Simulation summary

Formula & System & Functional & Remark & Log10 of the reaction probability per collision from the gas (300 °C, if the layer doesn't block it) \\
\hline
Mo(C6H6)2(a) → Mo(C6H6)(a) + C6H6(a) on Mo(321) precovered with 10.8 × 10¹⁴ NH/cm² & surface cell area 1.67 nm² & harmonic transition-state theory on RPBE//rev-vdW-DF2 & a lower path may have been missed; may be too fast, as any rise to the separated fragments isn't counted & -27.4 \\